First-principles data

Crystal; Space group; Method; Magnetization M [μB/atom]
orthorhombic cesium tin fluoride (Cs₃SnF₅); Ibam; DFT (r2SCAN); 0.00
rhombohedral indium tin iodide (InSnI₃); R-3; HSE06+D3; 0.00